DFT results

crystal & system & functional & remark & result \\
\hline
clean Ru(0001) & reaction MoOF4 → MoOF3* + F*, simulation cell cross-section 1.01 nm² & RPBE//r²SCAN+rVV10 & not checked against measurements & ΔE, separated reactants → adsorbed products -0.52 eV \\
CH$_2$N* dissociation to HCN* + H* at the (110) surface of molybdenum & - & r²SCAN+rVV10//rev-vdW-DF2 & not checked against measurements & reaction energy with each species adsorbed separately -0.86 eV \\